DFT results

At the HSE level, the (Al_Hf + N_O) complex in o-HfO₂ in Pca2₁ (charge +1, spin 1/2, on the O site with 3 Hf at a mean 2.10 Å, about C1 symmetry, nucleus: N with 1 O at 1.41 Å, 1 Al at 1.93 Å and 1 Hf at 2.34 Å, part of the defect and with the most spin) (remark: the electron may be partly the host's own) shows a smallest-magnitude principal value of the ¹⁴N hyperfine tensor of -7.97 MHz, an intermediate-magnitude principal value of the ¹⁴N hyperfine tensor of -9.90 MHz, a principal ¹⁴N hyperfine coupling constant of largest magnitude of 118 MHz and a core spin-polarisation contribution to the ¹⁴N Fermi contact term of -42.4 MHz. According to HSE, the (B_Si + P_Si) complex in sinoite (Si₂N₂O) (charge -1, spin 1/2, about C1 symmetry, nucleus: N with 1 P at 1.73 Å and 2 Si at 1.73 to 1.74 Å, 1.73 Å from the atom with the most spin) (remark: this charge is never the stable one) has a smallest-magnitude principal value of the ¹⁴N hyperfine tensor of 44.3 MHz, an intermediate-magnitude principal value of the ¹⁴N hyperfine tensor of 44.5 MHz, a principal ¹⁴N hyperfine coupling constant of largest magnitude of 52.8 MHz and a core spin-polarisation contribution to the ¹⁴N Fermi contact term of -1.66 MHz.